| Crystal | Symmetry | Method | Remark | Formation energy [eV/atom] |
|---|---|---|---|---|
| TiNb2CN2 | P-3m1, #164 | WC | - | -1.26 |
| ordered HgS0.8Te0.2 | R3m, #160 | HSE06 | doubtful: it includes the strain energy of another functional's geometry | -0.20 |
| KBr2Cl | R-3m, #166 | PBEsol | - | -1.00 |
| Sr2Ge | Fm-3m | LDA | - | -0.54 |
| ordered In0.25Al0.75P | Cm, #8 | PET-OMAD-S (machine-learned potential) | - | -0.47 |
| V2Ir3Si | P4/mmm, #123 | TM | - | -0.58 |
| SrMg2Sn2 | I4/mmm, #139 | PBEsol | - | -0.47 |
| La2AgZn3 | Cm, #8 | PBEsol | - | -0.33 |
| MgSiP2 | Cm | r2SCAN | - | -0.46 |
| IrNi7 | Fm-3m | HSE06 | - | -0.12 |
| ZrV3C4 | Pmmm, #47 | PET-OMat-S (machine-learned potential) | - | -0.47 |
| Ca2SiGe3O10 | P-1, #2 | r2SCAN | - | -2.47 |
| BaCaSiBi | Pmmm, #47 | r2SCAN | - | -0.45 |
| Li2GeF6 | P-31m, #162 | TM | - | -2.82 |
| Pt2AgGa | P4/mmm, #123 | r2SCAN | - | -0.43 |
| Au2CdZn3AlGaS8 | P1, #1 | BLYP+D3 | - | -0.99 |